[DFT (r2SCAN)] Mo2 Ta1 [I4/mmm, No. 139], in the WMo₂ lattice: density of states within about 0.2 eV of the Fermi energy = 0.389 states/eV per atom
[DFT-PBE] B1 C1 Ta4 [I422, No. 97], +4.5% shear, axes [001] and [100]: density of states within about 0.2 eV of the Fermi energy = 0.506 states/eV per atom, strain-induced change in total energy = 12.50 meV/atom, τ = 6.727 GPa
[DFT-PBEsol] F1 N1 Nb1 [Cmmm, No. 65]: density of states within about 0.2 eV of the Fermi energy = 0.521 states/eV per atom
[SCAN] C4 Nb2 V1 W1 [Pmm2, No. 25]: density of states within about 0.2 eV of the Fermi energy = 0.627 states/eV per atom
[DFT (r2SCAN)] Ag1 Hg1 O1 [P4/mmm, No. 123]: density of states within about 0.2 eV of the Fermi energy = 0.386 states/eV per atom, average Fermi velocity = 5.485 10⁵ m/s
[DFT-PBEsol] Ag3 Au2 In2 Pd3 [Pm, No. 6], Pm configuration, 58% heteroatomic pairs: density of states within about 0.2 eV of the Fermi energy = 0.359 states/eV per atom, relative energy vs. the Pm ordering with 67% heteroatomic pairs = 5.700 meV/atom
[DFT (r2SCAN)] Ba1 Bi1 Pd2 Sb1 [Pmm2, No. 25]: density of states within about 0.2 eV of the Fermi energy = 0.515 states/eV per atom
[rev-vdW-DF2] InBNSb [P3m1]: density of states within about 0.2 eV of the Fermi energy = 0.293 states/eV per atom
[DFT-PBE] Ga1 N2 Sc1 [P4/mmm, No. 123] (remark: doubtful): density of states within about 0.2 eV of the Fermi energy = 0.020 states/eV per atom
[AM05] SrAl2Si2 [P-3m1]: density of states within about 0.2 eV of the Fermi energy = 0.146 states/eV per atom
[DFT-PBEsol] Mo1 W1 [Cmmm, No. 65]: density of states within about 0.2 eV of the Fermi energy = 0.534 states/eV per atom, average Fermi velocity = 7.762 10⁵ m/s
[DFT (r2SCAN)] C1 Mo1 N1 Zr1 [P3m1, No. 156], +4.5% shear, axes [0001] and [112̄0]: density of states within about 0.2 eV of the Fermi energy = 0.680 states/eV per atom, average Fermi velocity = 3.293 10⁵ m/s
[DFT-PBEsol] Hf1 N3 W2 [P3̄m1, No. 164], in the HfNb₂N₃ lattice: density of states within about 0.2 eV of the Fermi energy = 0.453 states/eV per atom
[DFT-PBEsol] As1 Ni1 Pd1 [P6̄2m, No. 189]: density of states within about 0.2 eV of the Fermi energy = 0.690 states/eV per atom
[DFT-PBE] ZrZn2Ga [P4/mmm]: density of states within about 0.2 eV of the Fermi energy = 0.311 states/eV per atom, average Fermi velocity = 6.297 10⁵ m/s
[DFT-PBEsol] Co1 Cu1 Ti2 [P4mm, No. 99]: density of states within about 0.2 eV of the Fermi energy = 1.047 states/eV per atom, average Fermi velocity = 2.042 10⁵ m/s, spin polarization ratio near the Fermi energy = -23.80 %, highest spin moment of any atom = 0.623 μ_B, Drude plasma energy ħω_p averaged over directions = 3.331 eV, ab-plane unscreened plasma frequency = 3.258 eV
[DFT (r2SCAN)] W [Fm3̄m, No. 225]: density of states within about 0.2 eV of the Fermi energy = 1.231 states/eV per atom, average Fermi velocity = 4.745 10⁵ m/s
[DFT (r2SCAN)] HfMoN2 [P-3m1] (remark: doubtful): density of states within about 0.2 eV of the Fermi energy = 0.278 states/eV per atom
[LAK] N4 Ta3 W1 [Imm2, No. 44]: density of states within about 0.2 eV of the Fermi energy = 0.267 states/eV per atom
[DFT-PBE] Be4 Ga1 Re1 [F4̄3m, No. 216], [111] axis strained uniaxially by +2%: density of states within about 0.2 eV of the Fermi energy = 0.521 states/eV per atom
[DFT-PBEsol] B4 Co1 Fe3 [Pm, No. 6], [010] axis strained uniaxially by -3.6%: density of states within about 0.2 eV of the Fermi energy = 0.653 states/eV per atom, spin polarization ratio near the Fermi energy = -70.74 %, highest spin moment of any atom = 1.251 μ_B, strain-induced change in total energy = 9.084 meV/atom, σ (uniaxial, tension positive) = -10.91 GPa
[DFT-PBEsol] Ta3Al5 [Pmmm], -2% biaxial strain in the (001) plane: density of states within about 0.2 eV of the Fermi energy = 0.463 states/eV per atom
[DFT (r2SCAN)] rock-salt SnSb [Fm-3m], +2% biaxial strain in the (001) plane: density of states within about 0.2 eV of the Fermi energy = 0.430 states/eV per atom, average Fermi velocity = 13.44 10⁵ m/s, strain-induced change in total energy = 10.30 meV/atom, avg. in-plane stress (+ = tension) = 2.716 GPa
[DFT (LDA)] C1 Si5 [P3m1, No. 156]: density of states within about 0.2 eV of the Fermi energy = 0.131 states/eV per atom
[DFT-PBE] Re1 S4 W1, 2D slab: density of states within about 0.2 eV of the Fermi energy = 0.242 states/eV per atom
[DFT (r2SCAN)] Si1 Sn1 [Pmma, No. 51], (001) in-plane biaxial strain of +1.5% (remark: doubtful): density of states within about 0.2 eV of the Fermi energy = 0.035 states/eV per atom
[DFT-PBE] As1 Pb1 Zn2 [Pm, No. 6]: density of states within about 0.2 eV of the Fermi energy = 0.443 states/eV per atom, average Fermi velocity = 7.877 10⁵ m/s
[DFT-PBE] In3AgSn [Cm]: density of states within about 0.2 eV of the Fermi energy = 0.445 states/eV per atom
[DFT-PBEsol] HfTiGeSi3 [C2], +0.5% uniaxial strain along [100]: density of states within about 0.2 eV of the Fermi energy = 0.344 states/eV per atom, strain-induced change in total energy = 0.336 meV/atom, σ (uniaxial, tension positive) = 1.313 GPa
[LDA (VWN)] Ti2SSe3, sheet: density of states within about 0.2 eV of the Fermi energy = 0.259 states/eV per atom
[DFT-PBEsol] Cl2 P2 Ti1 Zr1, 2D slab (remark: doubtful): density of states within about 0.2 eV of the Fermi energy = 0.149 states/eV per atom
[r2SCAN+rVV10] Sb2 Se1 [P4/nmm, No. 129]: density of states within about 0.2 eV of the Fermi energy = 0.378 states/eV per atom